Calculated properties

[r²SCAN+rVV10] zinc blende Zn0.67Mg0.33O with Na on 4.17% of the cation sites and compensating vacancies on 2.08% of the O sites, stress-free, one quasi-random Zn30Mg16Na2O47 cell: mean Bader charge of Zn = 1.25 e, mean Bader charge of Mg = 1.73 e, mean Bader charge of Na = 0.85 e, mean Bader charge of O = -1.43 e